DFT results

## CH3CHO(ads) on Mo(110)
rev-vdW-DF2 results
minimum bond length from adsorbed-species carbon to surface molybdenum: 2.32 Å
minimum bond length from adsorbed-species hydrogen to surface molybdenum: 1.98 Å
minimum bond length from adsorbed-species oxygen to surface molybdenum: 2.08 Å
longest C-H bond length in the adsorbate: 1.17 Å
adsorbate C–C bond length: 1.52 Å
d(C–O) in the adsorbate: 1.44 Å